tetragonal Hf₄InSn (P4/mcc), Ta_Hf, 1-in-16 replacement
functional: optB88-vdW
mean density of states in a window of roughly ±0.4 eV centred on EF: 0.675 states/eV per atom

rhombohedral Mn₄Co₈GaSi₃ (R3̄m), v_Co× (site 3 of 4), 48-atom simulation cell
functional: BEEF-vdW
mean density of states in a window of roughly ±0.4 eV centred on EF: 0.431 states/eV per atom
spin polarization around the Fermi energy: 71.20 %
total spin magnetic moment of the cell: 54.01 μB
largest single-site spin moment (m_max): 2.966 μB